{"compound": "rhombohedral Ir3 Si1 Y2", "space_group": "#166", "method": "r²SCAN+rVV10", "calculated density [g/cc]": 12.60, "energy above the lowest-energy combination of other phases [meV per atom]": 11, "cohesive energy (E_coh) [eV/atom]": 7.05, "DOS(E_F) [per eV per atom]": 0.56}
{"compound": "cubic Nb1 W3", "space_group": "#225", "method": "r2SCAN meta-GGA", "calculated density [g/cc]": 16.40, "energy above the lowest-energy combination of other phases [meV per atom]": -7, "cohesive energy (E_coh) [eV/atom]": 7.65, "DOS(E_F) [per eV per atom]": 0.42}
{"compound": "trigonal Mg5 Ni5 Sb1", "space_group": "#156", "method": "r2SCAN meta-GGA", "calculated density [g/cc]": 5.42, "energy above the lowest-energy combination of other phases [meV per atom]": 65, "cohesive energy (E_coh) [eV/atom]": 3.30, "DOS(E_F) [per eV per atom]": 0.43}
{"compound": "tetragonal Br2 Y1", "space_group": "#139", "method": "r²SCAN+rVV10", "calculated density [g/cc]": 5.17, "energy above the lowest-energy combination of other phases [meV per atom]": 130, "cohesive energy (E_coh) [eV/atom]": 4.23, "DOS(E_F) [per eV per atom]": 0.28}